DFT results

Mg2SnSiN4 (space group C2), Al substituting for Sn, 1 in 4
functional: PBEsol+D3(BJ)
net μ_spin per cell: 1 Bohr magnetons
maximum local spin moment: 0.187 Bohr magnetons

SnSSe, neutral Se-on-Sn antisite in a sheet, supercell of 36 atoms at an in-plane biaxial strain of +2.4%
functional: HSE06
remark: doubtful
valence band maximum below the vacuum level: 6.78 eV

ordered Sn0.5Ge0.5 (space group R-3m, No. 166), (0001)-oriented surface, d_slab = 7.2 Å, hydrogen termination
functional: PBE
EA: 4.60 eV

LaPd2As2 (space group Fmmm, No. 69)
functional: LDA
volume per atom: 18.7 Å3/atom